Calculated properties

KCaMoCl6 [P-31c, No. 163] by r2SCAN+U+rVV10 -> average QTAIM charge of K 0.87 e, average QTAIM charge of Ca 1.60 e, average QTAIM charge of Mo 1.76 e, average QTAIM charge of Cl -0.71 e
KHg(BC3N3)(CN) [P21/c] by DFT (r2SCAN) -> average QTAIM charge of K 0.90 e, average QTAIM charge of Hg 0.49 e, average QTAIM charge of B 1.70 e, average QTAIM charge of C 0.61 e, average QTAIM charge of N -1.38 e
Ni6RhZn [Fmmm, No. 69] by DFT (r2SCAN) -> average QTAIM charge of Ni 0.01 e, average QTAIM charge of Rh -0.40 e, average QTAIM charge of Zn 0.36 e
CsEuZnO3 [Cmcm, No. 63] by DFT (r2SCAN) -> average QTAIM charge of Cs 0.84 e, average QTAIM charge of Eu 2.00 e, average QTAIM charge of Zn 1.16 e, average QTAIM charge of O -1.33 e
EuCuSn2 [Cmcm, No. 63] by DFT (r2SCAN) -> average QTAIM charge of Eu 1.33 e, average QTAIM charge of Cu -0.43 e, average QTAIM charge of Sn -0.45 e
SrLaAlS4 [P21/m] by DFT (r2SCAN) -> average QTAIM charge of Sr 1.60 e, average QTAIM charge of La 1.95 e, average QTAIM charge of Al 2.35 e, average QTAIM charge of S -1.47 e
Tl2Ag2HfSe4 [C2/m, No. 12] by r2SCAN+rVV10 -> average QTAIM charge of Tl 0.57 e, average QTAIM charge of Ag 0.23 e, average QTAIM charge of Hf 2.10 e, average QTAIM charge of Se -0.93 e
RbFeOsP2 [I-4m2, No. 119] by DFT (r2SCAN) -> average QTAIM charge of Rb 0.78 e, average QTAIM charge of Fe 0.55 e, average QTAIM charge of Os -0.16 e, average QTAIM charge of P -0.59 e